Simulation summary

strontium antimonide (SrSb<sub>3</sub>) (C2/m, no. 12) by r2SCAN -> bulk modulus B 31 GPa